r²SCAN + SOC gives RbGe2Cl5 in Cmcm a magnitude of the valence-band spin splitting of 0.00 meV, a valence-band spin-splitting coefficient α of 0.00 eV Å, a conduction-band spin splitting Δc of 0.00 meV and a conduction-band spin-splitting coefficient α of 0.00 eV Å.
r²SCAN + SOC predicts that orthorhombic RaLa2H8 in Immm has a magnitude of the valence-band spin splitting of 0.00 meV, a valence-band spin-splitting coefficient α of 0.00 eV Å, a conduction-band spin splitting Δc of 0.00 meV and a conduction-band spin-splitting coefficient α of 0.00 eV Å.
r²SCAN + SOC gives monoclinic aluminum monoselenide in C2/m a magnitude of the valence-band spin splitting of 0.00 meV, a valence-band spin-splitting coefficient α of 0.00 eV Å, a conduction-band spin splitting Δc of 0.00 meV and a conduction-band spin-splitting coefficient α of 0.00 eV Å.
r²SCAN + SOC predicts that YInO3 in Pnma has a magnitude of the valence-band spin splitting of 0.00 meV, a valence-band spin-splitting coefficient α of 0.00 eV Å, a conduction-band spin splitting Δc of 0.00 meV and a conduction-band spin-splitting coefficient α of 0.00 eV Å.
r²SCAN + SOC predicts that triclinic C8H20AlNO in P-1 has a magnitude of the valence-band spin splitting of 0.00 meV, a valence-band spin-splitting coefficient α of 0.00 eV Å, a conduction-band spin splitting Δc of 0.00 meV and a conduction-band spin-splitting coefficient α of 0.00 eV Å.
r²SCAN + SOC predicts that C12H14O10 in P-1 has a magnitude of the valence-band spin splitting of 0.00 meV, a valence-band spin-splitting coefficient α of 0.00 eV Å, a conduction-band spin splitting Δc of 0.00 meV and a conduction-band spin-splitting coefficient α of 0.00 eV Å.
r²SCAN + SOC gives Na2CaCuBr5 in Cmc21 a magnitude of the valence-band spin splitting of 18 meV, a valence-band spin-splitting coefficient α of 0.22 eV Å and a conduction-band spin splitting Δc of 0.00 meV.
r²SCAN + SOC predicts that monoclinic CaTe2F10 in C2/c has a magnitude of the valence-band spin splitting of 0.00 meV, a valence-band spin-splitting coefficient α of 0.00 eV Å, a conduction-band spin splitting Δc of 0.00 meV and a conduction-band spin-splitting coefficient α of 0.00 eV Å.
r²SCAN + SOC predicts that Ba3P2S8 in P-3m1 has a magnitude of the valence-band spin splitting of 0.00 meV, a valence-band spin-splitting coefficient α of 0.00 eV Å, a conduction-band spin splitting Δc of 0.00 meV and a conduction-band spin-splitting coefficient α of 0.00 eV Å.
r²SCAN + SOC predicts that monoclinic CsY(NH2)4 in C2/c has a magnitude of the valence-band spin splitting of 0.00 meV, a valence-band spin-splitting coefficient α of 0.00 eV Å, a conduction-band spin splitting Δc of 0.00 meV and a conduction-band spin-splitting coefficient α of 0.00 eV Å.
r²SCAN + SOC gives tetragonal LaBiV2O8 in I-4m2 a magnitude of the valence-band spin splitting of 23 meV and a conduction-band spin splitting Δc of 58 meV.